Computed values

Formula  Symmetry  Functional  Result
rhombohedral Ba3Sb2O8  R-3m, rhombohedral  r²SCAN  formation energy per atom -2.33 eV/atom
orthorhombic Sr-Rh-Al compound SrRh2Al5  Immm, orthorhombic  r²SCAN  imaginary dielectric function ε2 (interband only) at 0.5 eV 61; imaginary dielectric function ε2 (interband only) at 0.75 eV 58; imaginary dielectric function ε2 (interband only) at 1 eV 39; imaginary dielectric function ε2 (interband only) at 1.25 eV 29; imaginary dielectric function ε2 (interband only) at 1.5 eV 18; imaginary dielectric function ε2 (interband only) at 2 eV 9.7
monoclinic nickel iron sulfide (NiFeS4)  P21/c, monoclinic  r²SCAN  calculated volume deformation potential of the minimum direct band gap 1.62 eV; d ln M/d ln V 1.28; bulk modulus 116 GPa
MgZrZn3  Cmcm  r²SCAN  atomic volume 17.3 Å³ per atom